{"compound": "monoclinic Mn2V2O7 (manganese vanadium oxide)", "space_group": "C2/m, no. 12", "method": "PBEsol", "remark": "doubtful: this method may have relaxed the cell to another structure than the given one", "average distance between V and its 4 nearest neighbours [Å]": 1.753}